[HSE06 on r²SCAN geometries] InGaZnO4 in a low-density amorphous state at 4.75 g/cm³, O atom (bonded to 1 In, 1 Ga and 1 Zn; to 2 In, 1 Ga and 1 Zn without the defect; 2.68 Å from the defect) at interstitial H (charge -1; as a hydroxyl; nearest metals Ga at 2.5 Å, Zn at 2.5 Å, Ga at 2.9 Å, Zn at 2.9 Å and Zn at 3.2 Å) (remark: such values missed their lab check; a learned potential made the glass; metals trap two of the electrons, and in HSE06 such forms are almost never as stable as charge +1; includes a lasting rearrangement of the glass): ¹⁷O C_Q = 4.94 MHz